DFT results

When NaNGeO (R3m, no. 160) is calculated with MACE-MPA-0 (machine-learned potential) (remark: doubtful: the cell is unstable against strain in DFT), the incompressibility is 20 GPa.